DFT results

When the (111) face of tetragonal MgSn (P4/mmm, no. 123) is calculated with r²SCAN, the γ<sub>surf</sub> is 0.5 J/m2.
We ran r2SCAN+rVV10 on the (001) face of tetragonal AgSn<sub>4</sub>Se<sub>5</sub> (I4/m, no. 87) and found that its γ<sub>surf</sub> is 0.3 J/m2.
When the (001) face of monoclinic Tl<sub>2</sub>Te<sub>3</sub> (dithallium tritelluride) (C2/c, no. 15) is calculated with r²SCAN, the γ<sub>surf</sub> is 0.2 J/m2.
We ran r²SCAN on the (114) face of tetragonal Ga<sub>2</sub>AsP (P-4m2, no. 115) and found that its γ<sub>surf</sub> is 0.8 J/m2.
When the (110) surface of K4ReO5 (I4) is calculated with r²SCAN (remark: may be polar), the γ<sub>surf</sub> is 0.4 J/m2.
When the (210) face of cubic BaSr<sub>3</sub>O<sub>4</sub> (Pm-3m, no. 221) is calculated with r²SCAN, the γ<sub>surf</sub> is 0.8 J/m2.
We ran r²SCAN on the (001) face of tetragonal CaBe<sub>2</sub>N<sub>2</sub> (I4/mcm, no. 140) and found that its γ<sub>surf</sub> is 1.1 J/m2.
When the (001) surface of Tc2Fe3Ga3 (Immm) is calculated with r²SCAN, the γ<sub>surf</sub> is 1.4 J/m2.